iron vanadium molybdenum oxide (FeVMoO7) (#2); DFT-HSE06; formation energy -2.05 eV/atom
In4SbTe3 (#139); r2SCAN+rVV10; formation energy -0.34 eV/atom
lead beryllium tin telluride (Pb7BeSn8Te16) (#8); HSEsol; formation energy -0.33 eV/atom
YCr2Al20 (Fd-3m); DFT-r2SCAN; formation energy -0.14 eV/atom
Nd2MgSnO6 (P21/c); DFT-HSE06; formation energy -2.85 eV/atom
Mg15Cd8ZnTe8Se16 (P1); HSEsol; formation energy -1.05 eV/atom
TlSbTe2 (#166); r2SCAN+rVV10; formation energy -0.25 eV/atom
Ni-Al compound Ni4Al (#123); r2SCAN+rVV10; formation energy -0.33 eV/atom